When the (111) coherent twin boundary in InAs (F-43m) (rotational twin, p-type, carrier concentration 10×10^20 cm^-3) is calculated with r2SCAN meta-GGA, the expansion normal to the fault is 0.017 Å. We ran r2SCAN meta-GGA on the (0001) intrinsic stacking fault with ...ABABCACA... stacking in GaN (P63mc) (2% in-plane biaxial compression) and found that its expansion normal to the fault is 0.006 Å and its step in an electron's potential energy across the fault (going towards the cation face) is -0.132 eV. When the (111) intrinsic stacking fault in SiC (F-43m) (n = 2×10²⁰ cm⁻³) is calculated with r2SCAN meta-GGA, the expansion normal to the fault is 0.017 Å. We ran r2SCAN meta-GGA on the (110) antiphase boundary in AlRu (Pm-3m) (1/2[1-11] shift, relaxed sideways from the ideal position, strained 3% in tension perpendicular to the fault, work against the constant load included) (remark: rough) and found that its expansion normal to the fault is 0.21 Å.